r2SCAN+rVV10 predicts that an F atom (bonded to C, and to Zr of the surface) of intact adsorbed CF4 on bare monoclinic ZrO2(-111) (coverage 0.75 per nm²) has a r(F-C) of 1.34 Å, a bond length between adsorbate F and surface Zr of 2.67 Å and a z − z(top heavy atom of the adsorbate-free surface) of 1.4 Å.

r2SCAN+rVV10 predicts that an F atom (bonded to C; one of 6 alike) of intact adsorbed hexafluoroacetylacetone (enol) on bare Pt(111) surface (at a coverage of 0.94/nm²) has a r(F-C) of 1.34 Å and a z − z(top heavy atom of the adsorbate-free surface) of 3.1 Å.

r2SCAN+rVV10 gives an F atom (bonded to C; one of 2 alike) of intact adsorbed CHF3 on bare monoclinic HfO2(-111) (coverage 0.76 per nm²) a r(F-C) of 1.32 Å and a z − z(top heavy atom of the adsorbate-free surface) of 3.0 Å.

r2SCAN+rVV10 predicts that an F atom (bonded to C, and to Ti of the surface; one of 2 alike) of intact adsorbed hexafluorobutadiene on clean (101) face of TiO2 in the anatase structure (at a coverage of 0.86/nm²) (remark: at best metastable, as a reacted form is lower) has a r(F-C) of 1.38 Å, a bond length between adsorbate F and surface Ti of 2.40 Å and a z − z(top heavy atom of the adsorbate-free surface) of 1.4 Å.

r2SCAN+rVV10 gives an F atom (bonded to C; one of 2 alike) of intact adsorbed CF3 on clean C54 TiSi2(001) surface (at a coverage of 0.64/nm²) (remark: the thin slab distorts; the surface is metastable, as it has a lower form) a r(F-C) of 1.33 Å and a z − z(top heavy atom of the adsorbate-free surface) of 2.9 Å.